Simulation summary

[revTPSS] A15 Ti3Ir in #223, +0.75% uniaxial strain parallel to [110] (remark: doubtful: the cells may differ in a second way, such as a distortion that only some of them made, so their differences needn't come from the stated change): density of states within about 0.2 eV of the Fermi energy = 1.230 states/eV per atom
[DFT (r2SCAN)] PtSiGe in I-4: theoretical E_gap = 0.00 eV